zinc(II) oxide, pair made of N at the O position and In at the Zn position, charge +1, spin 1/2, about C1 symmetry, nucleus: Zn with 3 O at 1.96 to 1.99 Å and 1 N at 1.98 Å, 1.98 Å from the atom with the most spin by r²SCAN on HSE06 geometries (remark: the isotropic part lacks core polarization) => isotropic ⁶⁷Zn hyperfine coupling a -18.6 MHz, axial ⁶⁷Zn hyperfine coupling b (A∥ = a + 2b) -3.32 MHz